Calculated properties

SrCaNb2N2O4 (I4mm) was studied in DFT-LDA (remark: doubtful: it includes the strain energy of another functional's geometry), where its mixing energy relative to SrNbNO2 and CaNbNO2 in the P4mm structure equals 2.689 meV/atom.